With transition-state theory on optB88-vdW//r2SCAN+rVV10 (no better than guessing on published processes), we obtain for the initial uptake of MoCl5 after the inhibitor (dimethylamino)trimethylsilane (100 Pa; a layer with a one-molecule gap in each cell wherever it stays) on TiN(111), with a full layer of NH in the places of the next N versus amorphous SiO2 with 4.1 OH per nm² (precursor at 10 Pa) (remark: r2SCAN+rVV10 missed its lab check on sticking probabilities; first steps on ideal surfaces, not a film's selectivity; one patch of a glass that a learned potential made; the slab has a lower form; this approach missed its lab check on selectivity) a log10 of the uptake rate on NH-covered TiN over that on SiO2 (250 °C) of 5.6.